PET-OMAD-S+D3(BJ) (machine-learned potential) predicts that a sheet of MoSeTe in R3m (1 layer) has an energy of cleavage of 1.0 J m-2.
LDA predicts that a sheet of H2CdO2 in P-3m1 (3 layers) has an energy of cleavage of 0.9 J m-2.
r²SCAN+D3(BJ) predicts that a nanosheet of alpha-PtO<sub>2</sub> in P-3m1 (4-layer) has an energy of cleavage of 0.5 J m-2.
r²SCAN+D3(BJ) predicts that a nanosheet of I-Cu<sub>2</sub>WS<sub>4</sub> (2-layer) has an energy of cleavage of 0.4 J m-2.
rev-vdW-DF2 predicts that a sheet of 2H-WS2 in P63/mmc (1 layer) has an energy of cleavage of 0.4 J m-2.
PBE+D3(BJ) predicts that a sheet of CaH2O2 in P-3m1 (1 layer) has an energy of cleavage of 0.5 J m-2.
r²SCAN+rVV10 gives a nanosheet of beta-InSe (3-layer) an energy of cleavage of 0.2 J m-2.
rev-vdW-DF2 gives a sheet of α-GeSe in Pnma (4 layers) (remark: doubtful) an energy of cleavage of 0.4 J m-2.
PBE+D3(BJ) predicts that a nanosheet of ZrPCl in P3m1 (number of layers: 1) has an energy of cleavage of 0.4 J m-2.
SCAN predicts that a nanosheet of HfSeTe in P3m1 (3-layer) (remark: doubtful: it includes the strain energy of another functional's geometry) has an energy of cleavage of 0.0 J m-2.
MACE-MPA-0+D3(BJ) (machine-learned potential) gives a sheet of BiSbTe3 in C2/m (2 layers) an energy of cleavage of 0.5 J m-2.
PBE+D3(BJ) gives a nanosheet of SnPtS<sub>4</sub> in P2/m (number of layers: 1) an energy of cleavage of 0.4 J m-2.